In experiments on Fe2O3 (corundum, R-3c), the smallest direct gap is 2.58 eV (photoelectrochemical spectral response). According to r²SCAN, monoclinic Fe2O3 [Cm] has a calculated E_g^dir of 1.00 eV.
According to r²SCAN, tetragonal MnNi3Be2 [P4/mmm] has a magnetic moment of 0.00 μB/atom.